We ran PBEsol on Cd4S3Te (space group Cm) (-1% uniaxial strain along [100]) and found that its energy relative to the unstrained cell is 0.369 meV/atom and its uniaxial stress, positive in tension is -0.437 GPa.
We ran rMS-RPBEl on alpha-rhombohedral boron (+1.5% uniaxial strain along [11-20], other dimensions held) and found that its energy relative to the unstrained cell is 2.171 meV/atom and its uniaxial stress, positive in tension is 6.443 GPa.
We ran PBEsol on AuCu I (-2.4% uniaxial strain along [001]) (remark: doubtful: the k-mesh, or the interpolation on it, may be too coarse) and found that its energy relative to the unstrained cell is 2.501 meV/atom and its uniaxial stress, positive in tension is -1.023 GPa.
When AuCuF6 (space group R-3) (+4.5% shear strain between [0001] and [11-20]) is calculated with r2SCAN+SOC, the energy relative to the unstrained cell is 2.614 meV/atom and the shear stress is 1.352 GPa.
We ran r²SCAN on post-perovskite magnesium metasilicate (+3.38% shear strain between [010] and [100]) and found that its energy relative to the unstrained cell is 2.288 meV/atom and its shear stress is 2.654 GPa.
We ran PBEsol on BeZn3Te4 (space group I-42m) (+2% biaxial strain in the (001) plane, other dimensions held) and found that its energy relative to the unstrained cell is 7.373 meV/atom and its mean in-plane stress, positive in tension is 2.150 GPa.
When tetragonal B₂AsN (space group P4̄m2, No. 115) (+1.5% biaxial strain in the (001) plane) is calculated with rev-vdW-DF2, the energy relative to the unstrained cell is 5.683 meV/atom and the mean in-plane stress, positive in tension is 6.036 GPa.
When tetragonal Rb₂MgGeTe₄ (space group I4̄2m, No. 121) (-1.6% biaxial strain in the (100) plane) is calculated with r²SCAN, the energy relative to the unstrained cell is 2.550 meV/atom and the mean in-plane stress, positive in tension is -0.727 GPa.
We ran r²SCAN on orthorhombic Be₄SO₃ (space group Amm2, No. 38) (-2% biaxial strain in the (001) plane) and found that its energy relative to the unstrained cell is 7.853 meV/atom and its mean in-plane stress, positive in tension is -7.300 GPa.
When tetragonal AgCuIn₂Se₄ (space group I4̄, No. 82) (+3% shear strain between [001] and [100]) is calculated with r²SCAN, the energy relative to the unstrained cell is 1.850 meV/atom and the shear stress is 0.756 GPa.
We ran r²SCAN on trigonal CsPbTlCl₆ (space group P312, No. 149) (+2% biaxial strain in the (11-20) plane, other dimensions held) and found that its energy relative to the unstrained cell is 2.299 meV/atom and its mean in-plane stress, positive in tension is 0.462 GPa.
When Cu2O (space group Pn-3m) (+3% biaxial strain in the (111) plane) is calculated with rigid-ion Morse (force field), the energy relative to the unstrained cell is 8.625 meV/atom and the mean in-plane stress, positive in tension is 3.901 GPa.
We ran vdW-DF2 on tetragonal CZTS (Cu₂ZnSnS₄) (space group I4̄, No. 82) (-3% uniaxial strain along [001]) and found that its energy relative to the unstrained cell is 2.678 meV/atom and its uniaxial stress, positive in tension is -1.215 GPa.
We ran PET-OMat-S (machine-learned potential) on tetragonal Li₃UO₄ (space group I4/mmm, No. 139) (+2% uniaxial strain along [100]) and found that its energy relative to the unstrained cell is 2.262 meV/atom and its uniaxial stress, positive in tension is 3.333 GPa.
When Mg6TiO8 (space group Fm-3m) (+1.5% uniaxial strain along [001]) is calculated with r2SCAN+rVV10, the energy relative to the unstrained cell is 1.354 meV/atom and the uniaxial stress, positive in tension is 3.167 GPa.
We ran PET-OMat-S (machine-learned potential) on hexagonal LuCuSi (space group P6₃mc, No. 186) (+1% biaxial strain in the (0001) plane) and found that its energy relative to the unstrained cell is 1.318 meV/atom and its mean in-plane stress, positive in tension is 1.334 GPa.
We ran rVV10 on ScSb2Se2S2Br (space group C2/m) (-1% uniaxial strain along [010]) and found that its energy relative to the unstrained cell is 0.611 meV/atom and its uniaxial stress, positive in tension is -0.761 GPa.
When chalcopyrite cadmium tin arsenide (+1.6% biaxial strain in the (110) plane, other dimensions held) is calculated with PBEsol, the energy relative to the unstrained cell is 5.511 meV/atom and the mean in-plane stress, positive in tension is 1.904 GPa.
When tetragonal Sr₄Ti₃O₁₀ (space group I4/mmm, No. 139) (-0.5% biaxial strain in the (001) plane) is calculated with r2SCAN+D3(BJ), the energy relative to the unstrained cell is 0.686 meV/atom and the mean in-plane stress, positive in tension is -1.776 GPa.
We ran PBEsol on B2NP (space group I-42d) (+2% uniaxial strain along [100]) and found that its energy relative to the unstrained cell is 4.607 meV/atom and its uniaxial stress, positive in tension is 8.906 GPa.
We ran SevenNet-0+D3(BJ) (machine-learned potential) on orthorhombic Sb2Se3 (space group Pnma) (-3% biaxial strain in the (010) plane) and found that its energy relative to the unstrained cell is 6.141 meV/atom and its mean in-plane stress, positive in tension is -1.339 GPa.
We ran r²SCAN on NaScPb2O6 (space group R3) (+1% biaxial strain in the (10-10) plane, other dimensions held) and found that its energy relative to the unstrained cell is 2.110 meV/atom and its mean in-plane stress, positive in tension is 2.489 GPa.
When tetragonal silver aluminium selenide (AgAlSe₂) (space group P4̄m2, No. 115) (-1.2% biaxial strain in the (001) plane) is calculated with r²SCAN, the energy relative to the unstrained cell is 1.549 meV/atom and the mean in-plane stress, positive in tension is -0.838 GPa.
We ran r²SCAN on orthorhombic AlBP₂ (space group Pmn2₁, No. 31) (+2.4% uniaxial strain along [001]) and found that its energy relative to the unstrained cell is 6.093 meV/atom and its uniaxial stress, positive in tension is 5.193 GPa.